Compound, Space group, Theory, Remark, Result
Hf2TaC3, Pnma, r2SCAN, -, reflectance (450 nm) 37 %; reflectance (550 nm) 31 %; reflectance (633 nm) 26 %; reflectance (650 nm) 26 %
AlAu₄La₂Zn₃, "P4̄m2, tetragonal", r2SCAN, -, width of hyperbolic range 0.00 eV; mean interband ε2 from 800 to 2500 nm 48
Cu₂O₂Se₂TbTm, "P4mm, tetragonal", HSE06, 4f levels left out, calculated least direct gap 2.35 eV
Cl₂O₃Si₂, "R3̄, rhombohedral", r²SCAN + SOC, -, r2SCAN gap with the coupling 6.36 eV
C₁₈H₂₆N₄O₁₀S₂, "P1̄, triclinic", r²SCAN+rVV10 shifted to the HSE06 gap, -, refractive index at long wavelengths 1.73; electronic permittivity 2.98; refractive index at 589 nm 1.77; birefringence at long wavelengths 0.178; birefringence at 589 nm 0.210; Abbe number 23
Ga₂O₇V₂, "C2/c, monoclinic", r²SCAN+U, -, field gradient Vzz (Ga) -4.95 ×10²¹ V/m²; field gradient's asymmetry (Ga) 0.49; quadrupole coupling size (Ga) 20.5 MHz; highest NQR line (Ga) 10.6 MHz; field gradient Vzz (V) 5.88 ×10²¹ V/m²; field gradient's asymmetry (V) 0.60
ordered Ba₀.₅Sr₀.₅Sn₃, "P6̄m2, hexagonal", r2SCAN, -, mean Bader charge (Ba) 1.21 e; mean Bader charge (Sr) 1.40 e; mean Bader charge (Sn) -0.43 e
BaCuO₅Y₂, "Pnma, orthorhombic", HSE06, -, calculated band gap 3.8 eV
CaFeO₇P₂, "P1̄, triclinic", r²SCAN+U, -, field gradient Vzz (Ca) 3.86 ×10²¹ V/m²; field gradient's asymmetry (Ca) 0.37; quadrupole coupling size (Ca) 3.81 MHz; highest NQR line (Ca) 0.805 MHz; field gradient Vzz (Fe) 17.7 ×10²¹ V/m²; field gradient's asymmetry (Fe) 0.33
CeCu2NpO2S2, P4mm, r2SCAN, -, magnetisation 0.45 T
YTiSi2O7, C2, r²SCAN+U, -, field gradient Vzz (Y) 12.7 ×10²¹ V/m²; field gradient's asymmetry (Y) 0.75; field gradient Vzz (Ti) 4.69 ×10²¹ V/m²; field gradient's asymmetry (Ti) 0.04; quadrupole coupling size (Ti) 28.0 MHz; highest NQR line (Ti) 6.00 MHz
Cl₅PaPu, "P2₁/m, monoclinic", r²SCAN+rVV10, -, "band centre from the valence band top (filled shells, Pu 5f) -0.82 eV; electrons per atom (filled shells, Cl 3p) 5.2; band centre from the valence band top (filled shells, Cl 3p) -5.42 eV"